Computed values

formula & space group & system & functional & result \\
\hline
Al$_2$N$_3$Sc & #119 & uniaxial [001] strain of +2%, laterally clamped & HSE06 hybrid DFT & calculated direct band gap 3.589 eV \\
CdCsKO$_2$ & #12 & - & r2SCAN meta-GGA & ΔE$_f$ -1.22 eV/atom \\
PtRu$_2$W & #123 & - & r2SCAN meta-GGA & electron-phonon resistivity at 300 K 10.9 uOhm cm \\
AuGa$_3$Sc$_4$ & #123 & - & HSE06 hybrid DFT & cell volume per atom 19.1 Å³ per atom \\